Computed values

[hybrid DFT (HSE06)] trigonal tellurium: theoretical Eg = 0.59 eV [expt.: band gap 0.33 eV (hexagonal)]